Computed values

| crystal | space group | case | lab value | method | remark | result |
|---|---|---|---|---|---|---|
| LaTeI | No. 59 | - | - | r2SCAN | - | magnetic moment 0.00 μ_B/atom |
| AuGaS₂ | No. 166 | - | - | r2SCAN+rVV10 | - | B0 86 GPa |
| Na₂NiF₄ | No. 55 | - | - | r2SCAN+U | the magnetic order is undecided | maximum local moment m_max 1.74 μB; μ_0M_s 0.00 T; energetic preference for ferromagnetism over the lowest-lying alternative ordering -0.2 meV per magnetic atom |
| LaCoGe | P4/nmm | - | - | r2SCAN | - | abs(P(EF)) 0.0 % |
| CeRh₆Si₄ | No. 187 | - | - | r2SCAN | - | mean atomic volume 14.5 Å³ per atom |
| ordered Sr₀.₅Ca₀.₅O | No. 141 | - | - | HSE06 | - | calculated E_gap 5.01 eV |
| CsGa₂SnGe₃Te₂ | No. 38 | - | - | r2SCAN | - | magnetic moment 0.00 μ_B/atom |
| LuIr₂Be₂ | No. 139 | wavelength: 633, thickness: 10 | - | PBEsol, from the optical spectrum | - | ωp,intra 4.42 eV |
| CsCu₂Si | No. 166 | - | - | r2SCAN | - | mean atomic volume 24.3 Å³ per atom |
| YSc₂S₃ | No. 194 | - | - | isotropic Eliashberg theory in PBEsol | - | Tc (isotropic Migdal–Eliashberg) 1.5 K |
| Na2BiCuCl6 | R3 | - | - | r2SCAN | - | density ρ 3.40 g cm⁻³; energy above the lowest-energy combination of other phases 16 meV per atom; cohesive energy of the solid 3.02 eV per atom |
| Cu₃Te₂Se | No. 25 | - | - | r2SCAN+rVV10 | - | calculated E_gap 0.00 eV |
| LaZn₂Al₂ | No. 139 | - | - | r2SCAN | - | 300 K resistivity of 8-nm-wide square nanowires calculated with the r²SCAN functional 32.9 μΩ·cm |
| defect chalcopyrite cadmium gallium telluride | - | - | density 5.771 g/cm³ (thiogallate type, X-ray density) | r2SCAN+rVV10 | - | density ρ 5.66 g cm⁻³; energy above the lowest-energy combination of other phases -16 meV per atom; cohesive energy of the solid 2.93 eV per atom |
| LuBiS₂I₂ | No. 59 | - | - | r2SCAN+D4 | - | magnetic moment 0.00 μ_B/atom |
| PrPd₅Cu₂ | No. 139 | (100) surface | - | PBEsol | - | work function φ 4.39 eV |
| α-magnesium orthogermanate | - | - | refractive index 1.717 (olivine, at 589 nm, middle principal value) | HSE06, of the electrons alone, at long wavelengths | - | n_max − n_min 0.069; n 1.707 |
| LiHg₂InTe₄ | No. 121 | - | - | r2SCAN, of the electrons alone, at long wavelengths | - | n_max − n_min 0.010; n 3.014 |
| Co2Ga3 | P-3m1 | - | - | r2SCAN | - | ΔHf -0.16 eV per atom |
| LaCuH₆ | No. 166 | - | - | r2SCAN | - | ΔHf -0.10 eV per atom |
| TiO(SeO₃) | No. 14 | - | - | r2SCAN+rVV10 | - | mean atomic volume 12.6 Å³ per atom |
| Cs₂LiTlF₆ | No. 166 | - | - | HSE06 | - | calculated E_gap 5.46 eV |
| Li2SnO3 | C2/m | - | Li2SnO3 (β, C2/c): density 4.98 g/cm³ (single crystal, X-ray density, X-ray diffraction) | HSE06 | - | calculated minimum direct band gap 5.35 eV; density ρ 5.04 g cm⁻³; energy above the lowest-energy combination of other phases -39 meV per atom |
| tantalum oxynitride (TaON) | No. 29 | temperature: 300 | - | Boltzmann equation in PET-MAD, on a structure that the potential relaxed and DFT didn't | - | fractional contribution of the wave-like channel to κph at room temperature from the BTE using a machine-learning potential (MLP) 5 %; MLIP-BTE ratio of four-phonon to total scattering for heat-conducting modes at room temperature 4 %; MFP below which phonons contribute 50% of κ_lat at room temperature (ML potential, BTE) 15.8 nm |